Simulation summary

pseudomorphic Co/Pd(110); PBEsol (remark: the same calculation in r2SCAN+rVV10 missed its lab check on wetting); ΔEf (ML 1) per atom vs. unstrained bulk metal, negative for wetting 0.39 eV; energy per atom to add ML 2, referenced to strain-free bulk metal 0.63 eV; Δγ for the first monolayer, bulk-metal reference 0.59 J/m^2; adsorption energy per atom of the first monolayer, free-atom reference (positive = exothermic) 5.43 eV; energy cost per atom of placing the first monolayer in the second layer, with the substrate's top layer above it -0.12 eV
amorphous Si₂N₂O with surface coverages of 1.7 nm⁻² for NH₂, 3.4 nm⁻² for OH and 3.4 nm⁻² for NH, reaction N-H* + MoCl5 → N-MoCl4* + HCl at a full inhibitor layer of (dimethylamino)trimethylsilane (bound by SiMe3(NMe2) + H* → SiC3H9* + C2H7N; 2.5 per nm²), 1.18 nm² cell; r2SCAN+rVV10 (remark: not checked against measurements; its edge-sharing tetrahedra may be unusually reactive; one patch of a glass that a learned potential made; the slab has a lower form); transition-state level, with the zero of energy at the separated reactants 0.01 eV; ΔE‡ (from the adsorbed state) 0.59 eV; increase in TS energy caused by the inhibitor, relative to the uninhibited surface, each at its best site 0.56 eV; net reaction energy with reactants and products at infinite separation 0.34 eV